DFT results

La2Ag3Si (space group Pmm2, no. 25) | SevenNet-l3i5 (machine-learned potential) | lowest q = 0 optical phonon frequency ν_opt (minus sign if imaginary): 43.07 cm⁻¹
CdI2-type silicon(IV) sulfide, +3% biaxial strain in the (0001) plane | rVV10 | lowest q = 0 optical phonon frequency ν_opt (minus sign if imaginary): 218.4 cm⁻¹
Cd7Sn (space group Fm-3m, no. 225), on the lattice of Ag7Sn | HSE12 | lowest q = 0 optical phonon frequency ν_opt (minus sign if imaginary): 70.88 cm⁻¹
chalcopyrite zinc tin diarsenide, -1% biaxial strain in the (001) plane | r²SCAN | lowest q = 0 optical phonon frequency ν_opt (minus sign if imaginary): 65.00 cm⁻¹
Cd2SeTe (space group I-42d), at 2 GPa | LDA | lowest q = 0 optical phonon frequency ν_opt (minus sign if imaginary): 30.38 cm⁻¹
Cu3AsSe4 (space group P-43m, no. 215) | r²SCAN | lowest q = 0 optical phonon frequency ν_opt (minus sign if imaginary): 62.93 cm⁻¹
LaH2Br (space group R-3m, no. 166), at 6 GPa | PET-MAD-S 1.6+D3(BJ) (machine-learned potential) | lowest q = 0 optical phonon frequency ν_opt (minus sign if imaginary): 54.17 cm⁻¹
FeSi-type cobalt monogermanide | GGA-PBEsol | lowest q = 0 optical phonon frequency ν_opt (minus sign if imaginary): 143.1 cm⁻¹